DFT results

* Rb₂TeCl₄Br₂ (I4/mmm), -1.6% strain applied along the [110] axis: PBEsol calculated band gap 2.04 eV
* Ti2Ir2Co2CdGa (P-4m2), on the lattice of Ti2Ir2Co2ZnGa: PBEsol net magnetic moment 0.13 μB per atom
* TiAlO₃ (Pnma): optB88-vdW density of states within about 0.4 eV of the Fermi level 0.411 states/eV per atom, spin polarisation near the Fermi level 96.95 %, largest spin moment on one atom 0.916 μB
* ordered K₀.₅Na₀.₅CuTe₀.₅Se₀.₅ (P3̄m1), shear strain of +5.4% between the [112̄0] and [11̄00] directions: LDA calculated band gap 0.00 eV
* CoGeF₄ (C2/c), P = 3 GPa: MACE-MPA-0 (machine-learned potential) volume 13.3 Å³ per atom
* Li₄TiV₃O₈ (P1̄): PBE+U volume 9.4 Å³ per atom
* Ge2O3 (R-3): rev-vdW-DF2 calculated smallest direct gap 3.414 eV
* C₄H₁₀N₂S₄ (P2₁/c), P = 6 GPa: vdW-DF-cx (remark: doubtful: the k-mesh, or the interpolation on it, may be too coarse) volume 8.8 Å³ per atom
* SrFe₂O₆ (P6₃/mcm), same cell size and shape as SrRu₂O₆: PBEsol bulk modulus 65 GPa
* Ge₂Bi₂S₂Te₃ (R3m), biaxial ε_∥ = +1.6%, (0001) plane: r²SCAN+rVV10 strain normal to the (0001) plane -1.784 %
* BaMgAsH (P4/nmm): PBEsol calculated band gap 1.11 eV
* CaWSe₄ (P2/c): WC (remark: doubtful: it includes the strain energy of another functional's geometry) formation energy -0.72 eV per atom